DFT results

Crystal; Space group; Case; Method; Remark; E_form [eV]
Ta3W5C3N5; #6; neutral N monovacancy (VN) (site 2 of 5), 32-atom supercell, referenced to the pure elements; r²SCAN; -; 1.42
AlPS4; C2/m; neutral S vacancy (3-fold site), 48-atom cell, from the pure elements; vdW-DF2; doubtful: it includes the strain energy of another functional's geometry; 0.74
PdAu9Ag2; #123; neutral Au monovacancy (VAu) (site 3 of 4), 24-atom supercell, referenced to the pure elements; r2SCAN+SOC; doubtful: it includes the strain energy of another functional's geometry; 0.67
ThOHCl; #166; neutral Cl monovacancy (VCl), 32-atom supercell, referenced to the pure elements; rVV10; -; 4.40
Sn2Ge3SiN8; #44; neutral Si on the Ge site (SiGe) (4-fold site), 28-atom supercell, referenced to the pure elements; HSE; doubtful: it includes the strain energy of another functional's geometry; -1.66
Hf2TaSSe5; #156; neutral S on the Se site (SSe) (site 5 of 5), 36-atom supercell, referenced to the pure elements; optB88-vdW; doubtful: it includes the strain energy of another functional's geometry; -0.76
Pa3P4; #220; neutral P monovacancy (VP), Pa-rich case, periodic cell with 28 atoms; HSE; doubtful: it includes the strain energy of another functional's geometry; 0.85
InGa6AlN8; #216; neutral N monovacancy (VN) (next to 1 Al and 3 Ga), 32-atom supercell, referenced to the pure elements; HSE; doubtful: it includes the strain energy of another functional's geometry; 4.48
TiNiSi-type MnNiGe; -; neutral Ni monovacancy (VNi), 24-atom supercell, referenced to the pure elements; HSE; doubtful: it includes the strain energy of another functional's geometry; 1.13
NbCuIn2; #123; neutral In on the Nb site (InNb), 32-atom supercell, referenced to the pure elements; PET-MAD-S 1.6 (machine-learned potential); -; 2.00
Sc2NiIn8; #123; neutral Sc monovacancy (VSc), 33-atom supercell, referenced to the pure elements; HSE; doubtful: it includes the strain energy of another functional's geometry; 1.50
Pd2AuSnSb; #156; neutral Au on the Sb site (AuSb), 30-atom supercell, referenced to the pure elements; r2SCAN+SOC; doubtful: it includes the strain energy of another functional's geometry; 0.14
Zr2Ti2GeSi; #99; neutral interstitial Ar (Ar_i), 24-atom supercell, referenced to the pure elements; optB86b-vdW; doubtful: it includes the strain energy of another functional's geometry; 6.87
Y2PtGa8; #123; neutral Ga monovacancy (VGa) (site 2 of 3), 33-atom supercell, referenced to the pure elements; r²SCAN; -; 0.93
InGaPSb; #25; neutral Sb on the Ga site (SbGa) (next to 2 P and 2 Sb), 32-atom supercell, referenced to the pure elements; HSE; doubtful: it includes the strain energy of another functional's geometry; 1.71
In4NAs2Sb; R3m; neutral In vacancy (next to 3 As and 1 Sb), 32-atom cell, from the pure elements; r²SCAN; -; 2.56
Sc2HfN3; #164; neutral Hf monovacancy (VHf), 24-atom supercell, referenced to the pure elements; PET-OMAD-S (machine-learned potential); -; 5.46
Ta2Rh3; Fdd2; neutral Rh vacancy (site 1 of 2), 30-atom cell, Rh-rich; r²SCAN; -; 2.35
Ca2Mg2CuP3; #194; neutral Ca monovacancy (VCa), 48-atom supercell, referenced to the pure elements; SevenNet-l3i5+D3(BJ) (machine-learned potential); -; 3.83
Ti2Rh6B; #225; neutral Ti monovacancy (VTi), 36-atom supercell, referenced to the pure elements; GGA-PBEsol; doubtful; 4.87
Mg6CdZnO8; #65; neutral O monovacancy (VO) (next to 5 Mg and 1 Zn), 32-atom supercell, referenced to the pure elements; r2SCAN+rVV10; -; 6.70
Y3CuAl3Ge2; #157; neutral Y monovacancy (VY), 27-atom supercell, referenced to the pure elements; DFT-LDA; doubtful: it includes the strain energy of another functional's geometry; 3.45
Al2AsSb; #26; neutral As monovacancy (VAs), 64-atom supercell, referenced to the pure elements; DFT-LDA; doubtful: it includes the strain energy of another functional's geometry; 4.06
TlCdF2Cl; P4mm; neutral Cd vacancy, 30-atom cell, from the pure elements; vdW-DF2; doubtful: it includes the strain energy of another functional's geometry; 4.40